Within r2SCAN, Y4Ru2Ag (space group R-3m) is found to have an absorption cross section per unit volume of a small sphere in water from 400 to 700 nm of 18 μm²/μm³ and an absorption cross section per unit volume of a small sphere in water from 700 to 1350 nm of 5.2 μm²/μm³.
Within r2SCAN, CrMnAlC (space group P-3m1) is found to have an absorption cross section per unit volume of a small sphere in water from 400 to 700 nm of 12 μm²/μm³ and an absorption cross section per unit volume of a small sphere in water from 700 to 1350 nm of 4.7 μm²/μm³.
Within r2SCAN, NbNiRhIn (space group F-43m) is found to have an absorption cross section per unit volume of a small sphere in water from 400 to 700 nm of 8.9 μm²/μm³ and an absorption cross section per unit volume of a small sphere in water from 700 to 1350 nm of 3.5 μm²/μm³.
Within r2SCAN, La2Ni2Al (space group P4/mbm) is found to have an absorption cross section per unit volume of a small sphere in water from 400 to 700 nm of 15 μm²/μm³ and an absorption cross section per unit volume of a small sphere in water from 700 to 1350 nm of 4.9 μm²/μm³.
Ta4CoGe (space group P4/mcc) was studied in r2SCAN, where its absorption cross section per unit volume of a small sphere in water from 400 to 700 nm equals 9.9 μm²/μm³ and its absorption cross section per unit volume of a small sphere in water from 700 to 1350 nm equals 4.0 μm²/μm³.
Within r2SCAN, HfAgIn (space group Cmcm) is found to have an absorption cross section per unit volume of a small sphere in water from 400 to 700 nm of 12 μm²/μm³ and an absorption cross section per unit volume of a small sphere in water from 700 to 1350 nm of 5.1 μm²/μm³.
Within r2SCAN, YIr6Ge3Si (space group P-6m2) is found to have an absorption cross section per unit volume of a small sphere in water from 400 to 700 nm of 11 μm²/μm³ and an absorption cross section per unit volume of a small sphere in water from 700 to 1350 nm of 4.8 μm²/μm³.
NiSc2N2 (space group I4/mmm) was studied in r2SCAN, where its absorption cross section per unit volume of a small sphere in water from 400 to 700 nm equals 18 μm²/μm³ and its absorption cross section per unit volume of a small sphere in water from 700 to 1350 nm equals 13 μm²/μm³.